First-principles data

We ran r²SCAN on the TmCr$_{4}$Al$_{8}$(101) surface (I4/mmm) (outermost layer half a layer of Al, subsurface TmCr$_{2}$Al$_{2}$) and found that its WF is 4.05 eV.
We ran r²SCAN on the (102) surface of chalcopyrite GaAlAs2 (I-42d) (ending in GaAlAs2 over GaAlAs2) and found that its surface relaxation Δz of the outer As atoms (relative to the slab center, outward positive) is 0.22 angstrom, its surface relaxation Δz of the outer Ga atoms (relative to the slab center, outward positive) is -0.47 angstrom and its surface relaxation Δz of the outer Al atoms (relative to the slab center, outward positive) is -0.45 angstrom.
When the Hf$_{2}$AlGe$_{3}$(100) surface (Amm2) (outermost layer half a layer of HfGe$_{2}$, subsurface HfAlGe) is calculated with r²SCAN, the surface energy is 1.53 J/m2.
When $\mathrm{F_{Se}}$ in ullmannite-type IrSbSe (optimal growth conditions for forming the defect) is calculated with r²SCAN with HSE06 band edges (remark: further charges may be stable), the formation energy at the VBM for charge state +1 is 0.94 eV, the formation energy at the VBM for charge state 0 is 2.40 eV and the formation energy at the VBM for charge state -1 is 4.06 eV.
We ran HSE06 on In vacancy in Bi4In2S9 (P-3c1) and found that its trap level E$_{t}$ − E$_{v}$ (+3/+1) is 0.45 eV, its trap depth E$_{c}$ − E$_{t}$ (+3/+1) is 0.81 eV, its trap level E$_{t}$ − E$_{v}$ (+1/−3) is 0.61 eV and its trap depth E$_{c}$ − E$_{t}$ (+1/−3) is 0.65 eV.
When $\mathrm{P_{Se}}$ in CuAuSe$_{4}$ (P2$_{1}$/m) (Wyckoff 2e, fractional coordinates (0.57, 0.25, 0.63), defect formation energy minimized over allowed chemical potentials) is calculated with r²SCAN with HSE06 band edges, the defect formation energy with E$_{F}$ halfway between the VBM and CBM is 1.09 eV.
When $\mathrm{Mg_{Al}}$ in Ga$_{2}$Al$_{2}$As$_{2}$O$_{9}$ (Pbam) is calculated with r²SCAN with HSE06 band edges (remark: further charges may be stable), the trap level E$_{t}$ − E$_{v}$ (0/−1) is 1.18 eV and the trap depth E$_{c}$ − E$_{t}$ (0/−1) is 3.81 eV.
When the rhombohedral Mn$_{5}$Al$_{8}$(10$\bar{1}$1) surface (outermost layer Al, subsurface Mn$_{2}$Al and, on the other side, outermost layer 2 Al, subsurface 3 Al) is calculated with r²SCAN, the averaged surface energy E$_{surf}$ is 1.35 J/m2 and the mean direction-averaged surface stress (tensile positive) is 1.8 N/m.
We ran r²SCAN on the (110) surface of gallium arsenate (GaAsO$_{4}$) (C222$_{1}$) (outermost layer GaO, subsurface O) and found that its surface relaxation Δz of the outer Ga atoms (relative to the slab center, outward positive) is -1.53 angstrom and its surface relaxation Δz of the outer O atoms (relative to the slab center, outward positive) is -1.18 angstrom.
We ran HSE06 on the (110) surface of sinhalite (MgAlBO$_{4}$) (outermost layer BO, subsurface 2 O and O, from the bulk band edges) and found that its electron affinity is 0.65 eV.
When C on Ge's site in diamond-cubic Ge (Fd-3m) (in the growth that favours it most) is calculated with r²SCAN with HSE06 band edges, the formation energy at the VBM for charge state 0 is 2.55 eV, the formation energy at the VBM for charge state -1 is 3.60 eV and the formation energy at the VBM for charge state -2 is 5.00 eV.
We ran HSE06 on Zn on Al's site next to a vacancy of N in wurtzite AlN (P63mc) (remark: at or just beyond a band edge in HSE06) and found that its trap level E$_{t}$ − E$_{v}$ (−2/−3) is 5.92 eV and its trap depth E$_{c}$ − E$_{t}$ (−2/−3) is -0.32 eV.